Calculated properties

* Ca4P2O (I4/mmm), +1.12% shear strain between [001] and [110]: PET-OMat-S (machine-learned potential) energy relative to the unstrained cell 0.373 meV/atom, shear stress 0.473 GPa
* α-BaSnP$_{2}$O$_{8}$, +2.4% strain applied along the [001] axis: SevenNet-0+D3(BJ) (machine-learned potential) energy relative to the unstrained cell 2.457 meV/atom, uniaxial stress, positive in tension 2.255 GPa